DFT results

regular Si-Si bond with added 2 H near the interface of SiO2 on relaxed Si0.25Ge0.75(001), within Si0.25Ge0.75, 0.7 Å from interface no. 2; HISS (remark: one site in one model; one charge is only metastable; the passivant doesn't stay bonded at the defect; the defect moves or rebonds away from this site; the same calculation in HSE06 missed its lab check); (+2/+1) charge transition level above the VBM of Si0.25Ge0.75: -0.12 eV; (+1/0) charge transition level above the VBM of Si0.25Ge0.75: -2.60 eV